First-principles data

Q: What does PET-OMAD-S (machine-learned potential) give for ScIn₂Te₄ (R3̄m, #166) (remark: doubtful: it includes the strain energy of another functional's geometry)?
A: The formation energy per atom is -0.56 eV per atom.